| crystal | symmetry | case | functional | remark | pair binding energy ((Al(Hf)–Y(Hf))•• from Al(Hf)• + Y(Hf)•, energy released on pairing) [eV] |
|---|---|---|---|---|---|
| polar orthorhombic hafnium oxide | No. 29 | yttrium–aluminum defect pair (Y(Hf)–Al(Hf)) | PBE0 | the host may rearrange around Al_Hf–Y_Hf(+2); the host may rearrange around Al_Hf(+1); the host may rearrange around Y_Hf(+1) | 1.40 |